Calculated properties

crystal & symmetry & functional & remark & magnetic moment [μB per atom] \\
\hline
ZrTi$_{2}$B$_{6}$ & P6/mmm, hexagonal & r²SCAN & - & 0.0 \\
SrPt$_{3}$ & R$\bar{3}$m, rhombohedral & r²SCAN & - & 0.0 \\
WGe2 & I4/mmm & r²SCAN & - & 0.0 \\
Ba$_{3}$MgS$_{3}$Cl$_{2}$ & P6$_{3}$/mcm, hexagonal & r²SCAN & - & 0.0 \\
AgBiP2S6 & P-1 & HSE06+D3 & - & 0.0 \\
Ba$_{2}$PtAg & P2$_{1}$/m, monoclinic & r²SCAN & - & 0.0 \\
Tl$_{2}$Zn$_{3}$S$_{4}$ & C222, orthorhombic & HSE06 & - & 0.0 \\
LaRh$_{3}$Si$_{2}$ & Imma, orthorhombic & r²SCAN+rVV10 & - & 0.0 \\
HfCoGa$_{5}$ & P4/mmm, tetragonal & PBE & - & 0.0 \\
SrSO4 & I-42m & r²SCAN & - & 0.0 \\
Pd$_{4}$InSb$_{3}$ & Imm2, orthorhombic & r²SCAN+rVV10 & - & 0.0 \\
BaIr & Pm$\bar{3}$m, cubic & PBE & - & 0.0 \\
NiCu$_{3}$As$_{2}$ & P4mm, tetragonal & r²SCAN & - & 0.0 \\
SnSb$_{2}$Te$_{4}$ & R$\bar{3}$m, rhombohedral & r²SCAN+rVV10 & - & 0.0 \\
BSe & R$\bar{3}$m, rhombohedral & r²SCAN+rVV10 & - & 0.0 \\
LaIr & P4/mmm, tetragonal & r²SCAN+rVV10 & - & 0.0 \\
V$_{3}$WB$_{4}$ & Amm2, orthorhombic & r²SCAN & - & 0.0 \\
Na$_{3}$Tb$_{5}$Cl$_{18}$ & P$\bar{6}$, hexagonal & r²SCAN+rVV10 & 4f moments left out & 0.0 \\
Zr$_{3}$ICl$_{2}$ & C2/m, monoclinic & vdW-DF-cx & - & 0.0 \\
Cs3LaAsO3(AsO4) & P3m1 & r²SCAN & - & 0.0 \\
ZrAs$_{2}$O$_{7}$ & P2$_{1}$2$_{1}$2$_{1}$, orthorhombic & r²SCAN & - & 0.0 \\
TlAsO$_{3}$ & Pbcm, orthorhombic & r²SCAN+rVV10 & - & 0.0 \\
NaAsSe$_{2}$ & Cc, monoclinic & r²SCAN+rVV10 & - & 0.0 \\
TiVCo$_{2}$As$_{2}$ & P$\bar{4}$m2, tetragonal & r²SCAN & - & 0.2 \\